First-principles data

rVV10 gives tin monoxide (space group Pca21, no. 29) (P = 4 GPa) (remark: without LO-TO splitting) a highest Γ-point phonon frequency of 437 cm-1.